crystal; system; method; remark; result
Mg-substituted Pbca ZrO2 (antipolar orthorhombic), Mg/(all cations) = 3.12%, compensating O vacancy site fraction = 1.56%; clamped to the polar phase's (001) plane at +1% biaxial strain, in its own lowest orientation, one quasi-random Zr31MgO63 cell; r²SCAN; not checked against measurements; computed E_gap (counting any defect levels) 4.16 eV
Ti(NH3)F* dissociation into TiF* and NH3* on the N/Ti-terminated TiN(100) surface; -; RPBE//rev-vdW-DF2; this method puts whole depositions too far uphill; energy of reaction with all species adsorbed separately 0.22 eV